| Formula | System | Method | Remark | Photoluminescence linewidth at 0 K for recombination of a conduction-band electron with the defect in charge state 0 [eV] | Emission linewidth at 0 K for hole capture by the -1 charge state [eV] |
|---|---|---|---|---|---|
| alpha-GaN | Ru-on-Ga substitution, total magnetic moment 3 μB for q = 0 and 4 μB for q = -1, metastable configuration at q = 0 | HISS | a lower electronic state was found; the spin is unsure; such values missed their lab check | 0.50 | 0.45 |